Compound	Symmetry	Case	Method	Remark	Si-29 contact hyperfine constant [MHz]	Anisotropic part b of the silicon-29 hyperfine interaction (where A∥ = a + 2b) [MHz]
beta-Si3N4	P63/m	As on N's site, charge -1, spin 1/2, on the N site with 3 Si at a mean 1.74 Å, about C1 symmetry, nucleus: Si with 4 N at 1.72 to 1.80 Å and 1 Si at 2.44 Å, 2.44 Å from the atom with the most spin	r2SCAN on HSE06 geometries	this charge is never the stable one; the isotropic part lacks core polarization	-40.6	-17.1